Q: What does GFN1-xTB (tight binding) give for SnBGe10 (P1) (close pair)?
A: The pair association energy (negative favors association) is -0.253 eV.

Q: What does HSE give for the (100) surface of BaAg2SiS2Te2 (C2) (7.1 Å film)?
A: The calculated band-gap energy is 2.75 eV.

Q: What does GGA-PBEsol give for the Hfᵢ⁰ defect in Pt₃Hf₅ (P6₃/mcm) (32-atom cell)?
A: The density of states within about 0.4 eV of the Fermi energy is 0.928 states/eV per atom.

Task: estimate the GGA-PBEsol result for SnCoFe₇Ta₃ (R3m).
Answer: E_f -0.19 eV/atom

Task: estimate the r²SCAN result for Tl substituting for Al in V3W2Al (P4/mmm) (1 in 4) (remark: doubtful: the average over energy may be far from the value at the Fermi level itself, and can even change the other way).
Answer: density of states within about 0.4 eV of the Fermi energy 0.785 states/eV per atom

Q: What does PET-OMat-S (machine-learned potential) give for the Hg_Au defect in AuPd (R3̄m) (1 in 16)?
A: The energy of substitution is -0.04 eV.

Task: estimate the HSE result for In₂CuAu₉ (P4/mmm).
Answer: density of states within about 0.4 eV of the Fermi energy 0.265 states/eV per atom

Q: What does GGA-PBEsol give for the P_S defect (next to 1 Cd and 3 Mg) in Cd₄Mg₃S₄Se₃ (P1) (1 in 8)?
A: The net magnetic moment of the simulation cell (spin only) is 0.999 Bohr magnetons and the maximum site-projected spin moment is 0.241 Bohr magnetons.

Task: estimate the BEEF-vdW result for the (101) surface of Nb5Mo4 (I4/mmm) (12.1 Å film) (remark: doubtful: it includes the strain energy of another functional's geometry).
Answer: γ_surf 2.92 J m⁻²

Task: estimate the r²SCAN result for a neutral U-on-Os antisite in UOs3B2 (P6/mmm) (36-atom cell).
Answer: density of states within about 0.4 eV of the Fermi energy 0.591 states/eV per atom, spin polarisation near the Fermi level 37.29 %, net magnetic moment of the simulation cell (spin only) 7.764 Bohr magnetons and maximum site-projected spin moment 1.639 Bohr magnetons

Q: What does r²SCAN give for the (100) surface of VCoGe (Pnma) (11.9 Å film)?
A: The average nearest-neighbor distance is 2.321 angstrom, the separation of the film's two opposite outermost atomic planes is 10.37 angstrom and the shortest interatomic distance is 2.244 angstrom.

Task: estimate the GGA-PBEsol result for a (112̄0)-oriented film of Zn₂LaSrSi₂ (about 8 Å thick (on the ordered crystal's own axes)).
Answer: work function Φ 3.38 eV

Task: estimate the HSE result for the Sr_Ti defect in MoSi2-type PdTi₂ (I4/mmm) (1 in 18).
Answer: energy of substitution 3.56 eV

Q: What does HSE give for the (100) surface of Mg4NiO5 (C2/m) (17.1 Å film)?
A: The maximum site-projected spin moment is 1.728 Bohr magnetons.

Q: What does PET-MAD-S 1.6+D3(BJ) (machine-learned potential) give for the Br_Se defect (site 2 of 2) in Ga₅InSe₂S₄ (Cm) (1 in 6)?
A: The energy of substitution is 0.58 eV.

Q: What does PET-OMAD-S (machine-learned potential) give for SnIn₄Te₅ (I4/mmm)?
A: The E_f is -0.29 eV/atom.